Q: What does DFT (r2SCAN) give for Tc<sub>2</sub>Mg<sub>5</sub> (I4/mmm, tetragonal)?
A: The modulus of rigidity is 40 GPa and the Young's modulus is 99 GPa.

Task: estimate the DD-r2SCANH with spin-orbit coupling result for barium pentafluoroaluminate (P2<sub>1</sub>2<sub>1</sub>2<sub>1</sub>, orthorhombic).
Answer: theoretical bandgap energy 13.54 eV

Q: What does HSEsol give for PbCd<sub>7</sub>Be<sub>8</sub>Ge<sub>16</sub>P<sub>32</sub> (I-4, tetragonal)?
A: The theoretical band gap with SOC is 0.38 eV, the ρ is 4.27 g cm⁻³ and the decomposition energy (negative if stable) is 74 meV/atom.

Task: estimate the DFT (r2SCAN) result for Ni<sub>3</sub>Co<sub>2</sub> (R-3m, rhombohedral).
Answer: mean atomic volume 10.6 Å³ per atom